Zn5STe4 (Imm2)
functional: r2SCAN+SOC
remark: doubtful: it includes the strain energy of another functional's geometry
energy of formation: -0.61 eV/atom

orthorhombic Cs₂Pd₃S₄ (Fmmm)
functional: PET-OMat-S (machine-learned potential)
energy of formation: -0.78 eV/atom

rhombohedral Cl₆Na₂Zr (R3̄), 2D sheet, layer number N = 1
functional: rVV10
energy of formation: -1.99 eV/atom

CrCo7Rh (Imm2)
functional: DFT-r2SCAN
remark: doubtful: the cells may be in different spin or electronic states, so their differences needn't come from the stated change
energy of formation: 0.06 eV/atom

CdHg3Se3S (R3m)
functional: r2SCAN+D4
remark: doubtful: it includes the strain energy of another functional's geometry
energy of formation: -0.35 eV/atom

trigonal BaP₂Pd₂Sr (P3̄m1)
functional: mBEEF
remark: doubtful: it includes the strain energy of another functional's geometry
energy of formation: -1.06 eV/atom

monoclinic Ag₉Cu (P2/m)
functional: DFT-HSE06
energy of formation: 0.02 eV/atom

monoclinic Co₃Ge₄Pt (Pm)
functional: DFT-r2SCAN
energy of formation: -0.20 eV/atom

monoclinic Pd₃Se₃Te (Cm)
functional: r2SCAN+SOC
remark: doubtful: it includes the strain energy of another functional's geometry
energy of formation: -0.31 eV/atom

monoclinic Hf₇In₄Nb (Cm)
functional: MACE-MPA-0 (machine-learned potential)
energy of formation: -0.13 eV/atom

tetragonal Cu₄Pd₅W (P4/mmm)
functional: optB88-vdW
remark: doubtful: it includes the strain energy of another functional's geometry
energy of formation: -0.09 eV/atom

CaOCl (C2/m), sheet, 1 layer
functional: rVV10
energy of formation: -2.38 eV/atom

CaMgLa4Se6 (P2/m)
functional: PET-OMat-S (machine-learned potential)
energy of formation: -1.83 eV/atom

hexagonal GaLaPt₂ (P6₃/mmc)
functional: BEEF-vdW
remark: doubtful: it includes the strain energy of another functional's geometry
energy of formation: -0.97 eV/atom

monoclinic IrRh₈RuV₂ (C2/m)
functional: rev-vdW-DF2
remark: doubtful: it includes the strain energy of another functional's geometry
energy of formation: -0.26 eV/atom

YLuSc2Ta4O16 (C2)
functional: DFT-PBEsol
energy of formation: -3.28 eV/atom

InAlPSb (Cm)
functional: PET-OMAD-S (machine-learned potential)
energy of formation: -0.17 eV/atom

trigonal Mo₃S₇SnTe (P3m1)
functional: mBEEF
remark: doubtful: it includes the strain energy of another functional's geometry
energy of formation: -0.49 eV/atom

monoclinic AlIn₇P₂Sb₆ (Pm)
functional: DFT-HSE06
remark: doubtful: it includes the strain energy of another functional's geometry
energy of formation: -0.20 eV/atom

trigonal CN₂Nd₂O₂ (P3̄m1)
functional: DFT-r2SCAN
energy of formation: -2.35 eV/atom

tetragonal Al₄Mo₃Nb (I4mm)
functional: DFT-r2SCAN
energy of formation: -0.23 eV/atom

In5Sn6 (C2/m)
functional: DFT-r2SCAN
energy of formation: 0.09 eV/atom

tetragonal AlBa₂OSr (P4/mmm)
functional: MACE-MPA-0 (machine-learned potential)
energy of formation: -1.14 eV/atom

orthorhombic Cr₅MoP₄Zr (Amm2)
functional: DFT-r2SCAN
remark: doubtful: it relaxed to a cell whose proportions differ from the given one's by over 8%
energy of formation: -0.56 eV/atom